Calculated properties

We ran r2SCAN+rVV10//rev-vdW-DF2 on the (213) surface of VAl3 (I4/mmm) (outer planes as cut: Al/Al/V/Al at depths of 0.0/0.4/0.7/1.1 Å, axes: 3.8 × 3.8 × 8.3 Å) (remark: not checked against measurements) and found that its work function is 4.18 eV.

When the (110) facet of CoSi2 (No. 225) is calculated with RPBE//rev-vdW-DF2 (remark: not checked against measurements), the work function is 4.81 eV. In experiments on CoSi2 (Fm-3m), the work function is 4.62 eV (polycrystal).

We ran PBEsol on the (5 3 -1) free surface of Cu (No. 225) (miscut from (110), without reconstruction) (remark: not checked against measurements) and found that its work function is 4.46 eV.

We ran rev-vdW-DF2 on the (10-11) facet of VSi2 (No. 180) (outer planes as cut: Si2/Si/VSi/V at depths of 0.0/0.6/1.1/1.7 Å) (remark: not checked against measurements) and found that its work function is 5.12 eV. In the lab, VSi2 (P6222) shows a work function of 3.2 eV (298 K).

We ran RPBE//rev-vdW-DF2 on the (02-21) facet of Al3Ni2 (No. 164) (outer planes as cut: Ni/Ni/Al/Al2 at depths of 0.0/0.1/0.8/0.9 Å, axes: 4.0 × 4.0 × 4.9 Å) (remark: not checked against measurements) and found that its work function is 4.24 eV.

We ran rev-vdW-DF2 on the (10-12) facet of TaSi2 (No. 181) (outer planes as cut: TaSi/Ta/TaSi/Si at depths of 0.0/0.5/0.9/1.3 Å) (remark: not checked against measurements) and found that its work function is 4.17 eV. Measurements on TaSi2 (P6222) find a work function of 4.71 eV (298 K).

When the (310) surface of CoSi (P213) (outer planes as cut: Si/Co/Si/Co at depths of 0.0/0.1/0.4/0.6 Å) is calculated with optB88-vdW//rev-vdW-DF2 (remark: not checked against measurements), the work function is 4.81 eV. Experimentally, CoSi (P213) has a work function of 4.87 eV (polycrystal).

When the (101) facet of Al2Cu (No. 140) (outer planes as cut: Cu/Al/Al/Cu at depths of 0.0/0.3/1.5/1.9 Å, axes: 6.0 × 6.0 × 4.9 Å) is calculated with optB88-vdW//rev-vdW-DF2 (remark: not checked against measurements), the work function is 4.44 eV.

When two layers of pseudomorphic Ta on Mo(110) is calculated with PBEsol (remark: the added element's arrangement is assumed), the work function is 5.06 eV.

When the (111) surface of NiSi (Pnma) (outer planes as cut: Ni/Si/Si/Ni at depths of 0.0/0.1/0.2/0.3 Å, axes: 5.2 × 3.4 × 5.6 Å) is calculated with optB88-vdW//rev-vdW-DF2 (remark: not checked against measurements), the work function is 4.91 eV. Experiment gives NiSi (Pnma) a work function of 4.84 eV (approximate value).

When the (100) surface of TiSi (Pnma) (outer planes as cut: Ti/Si/Si/Ti at depths of 0.0/0.9/1.4/2.3 Å, axes: 6.5 × 3.6 × 5.0 Å) is calculated with optB88-vdW//rev-vdW-DF2 (remark: not checked against measurements), the work function is 3.29 eV.

We ran r2SCAN+rVV10//rev-vdW-DF2 on the (201) facet of AlPd (No. 198) (outer planes as cut: Al/Al/Pd/Pd at depths of 0.0/0.3/0.5/0.7 Å) (remark: not checked against measurements) and found that its work function is 4.50 eV.

We ran rev-vdW-DF2 on the (10-12) facet of NbSi2 (No. 181) (outer planes as cut: Si/NbSi/Nb/NbSi at depths of 0.0/0.4/0.8/1.3 Å) (remark: not checked against measurements) and found that its work function is 4.40 eV. When NbSi2 (P6222) is measured, the work function is 4.2 eV.

We ran RPBE on rescaled PBEsol geometries on the (201) facet of AlRu (No. 221) (unreconstructed, vicinal to Al-ended (100), second lowest-energy edge termination in PBEsol at midway chemical potentials, whose least coordinated atom is Al with 8 neighbours, with 0.5 fewer Al atoms per period than the crystal and its terraces would have) (remark: not checked against measurements) and found that its work function is 4.16 eV.

We ran RPBE//rev-vdW-DF2 on the (001) facet of PtSi (No. 62) (outer planes as cut: Si/Si/Pt/Pt at depths of 0.0/1.0/1.7/2.3 Å, axes: 5.7 × 3.6 × 6.0 Å) (remark: not checked against measurements) and found that its work function is 4.79 eV. In the lab, PtSi (Pnma) shows a work function of 4.97 eV.

We ran LDA on rescaled PBEsol geometries on the (01-18) facet of Co (No. 194) (miscut from (0001), without reconstruction) (remark: not checked against measurements) and found that its work function is 5.07 eV. In the lab, Co (hcp, P63/mmc) shows a work function of 5 eV.

When bare ZrN(100) is calculated with rev-vdW-DF2 (remark: the program warned about an electronic state), the work function is 2.72 eV.

When the (110) facet of ScSi (No. 63) (outer planes as cut: Si/Si/Sc/Sc at depths of 0.0/0.6/1.6/2.7 Å, axes: 4.0 × 9.9 × 3.7 Å) is calculated with RPBE//rev-vdW-DF2 (remark: not checked against measurements), the work function is 4.83 eV.

We ran r2SCAN+rVV10//rev-vdW-DF2 on the (100) facet of AlCu (No. 12) (outer planes as cut: Al/Cu/AlCu/Cu at depths of 0.0/0.1/1.2/2.3 Å, axes: 12.1 × 4.1 × 6.9 Å) (remark: not checked against measurements) and found that its work function is 4.22 eV.

When Ge-substituted Rh(111) with 25% Ge in the first atomic layer is calculated with r2SCAN+rVV10 (remark: the slab's magnetism may be an artefact; the added element's arrangement is assumed), the work function is 5.00 eV.

When the (111) facet of ZrSi2 (No. 63) (outer planes as cut: Si2/Si/Zr/Zr at depths of 0.0/0.8/0.9/1.7 Å, axes: 3.7 × 14.8 × 3.7 Å) is calculated with RPBE//rev-vdW-DF2 (remark: not checked against measurements), the work function is 4.36 eV. In the lab, ZrSi2 (Cmcm) shows a work function of 3.9 eV.

We ran r2SCAN on (111) cleavage with Sc replacing Al atoms at the fracture plane in Al (No. 225) (Sc coverage 3.63 atoms nm⁻² or 1 per 4 primitive 1×1 cells, no net cell charge, cleavage through a 2.30 Å interlayer gap, Sc on the relaxed free surface after separation) and found that its work function (of the face with Sc) is 3.85 eV.

When the (101) facet of HfSi (No. 62) (outer planes as cut: Si/Hf/Hf/Hf at depths of 0.0/0.1/1.1/1.5 Å, axes: 6.9 × 3.8 × 5.2 Å) is calculated with RPBE//rev-vdW-DF2 (remark: not checked against measurements), the work function is 4.09 eV.

We ran RPBE on rescaled PBEsol geometries on the (553) facet of Ir (No. 225) (miscut from (111), without reconstruction) (remark: not checked against measurements) and found that its work function is 5.08 eV. When Ir (fcc, Fm-3m) is measured, the work function is 5.27 eV.